Cr3B4 (Immm) (no spin) was studied in DFT (r2SCAN), where its rigidity modulus equals 229 GPa and its Young's modulus equals 552 GPa.

Within r²SCAN+rVV10, Sc4SbTe3 (#65) is found to have an enthalpy of formation of -1.3 eV/atom.